Simulation summary

Calculations on W substituting for Ru at the Σ3 (111)[11̄0] symmetric tilt grain boundary in CsCl-type RuAl (1.62 solute atoms per nm²) with GGA-PBEsol (remark: not checked against measurements) yield a segregation energy from the same sort of site in bulk RuAl (negative if bound) (most stable site) of -0.80 eV.